At the DD-PBE0 on HSE06 geometries level, a nitrogen-for-oxygen substitution in monoclinic O2Zr (charge +2, spin 1/2, on the O site with 3 Zr at a mean 2.09 Å, about C1 symmetry, nucleus: Zr with 7 O at 2.03 to 2.29 Å, 3.12 Å from the atom with the most spin) (remark: the isotropic part lacks core polarization) shows an anisotropic component (A∥ − A_iso)/2 of the ⁹¹Zr hyperfine tensor of -3.06 MHz.
At the r²SCAN+rVV10 level, Pca2₁ HfO2 with 6.25% Si on the cation sites ((001) film at -3% biaxial strain, one quasi-random Hf30Si2O64 cell, uniform polarization reversal through the tetragonal structure) (remark: not checked against measurements; the tetragonal structure is distorted) shows a polarisation switching barrier of 101.7 meV per formula unit, an energy offset of the reversed-polarization state from the starting state, without dopant migration of 13.2 meV per formula unit and a spontaneous polarization Ps (half the switched charge along c) of 57.2 μC cm⁻².
At the B2GP-PLYP-D3(BJ)//ωB97X-D3(BJ) level, the gas-phase dissociative ionization e⁻ + InH(NMe3) → InH + NMe3⁺ + 2 e⁻ (remark: not checked against measurements) shows an Eth (thermochemical, 0 K) of 8.30 eV.
According to CCSD(T)//ωB97X-D3(BJ), dissociative electron attachment to gas-phase AlCl3(C2H4) yielding AlCl2(C2H4)⁻ + Cl (remark: not checked against measurements) has an Eth (thermochemical, 0 K) of 2.29 eV.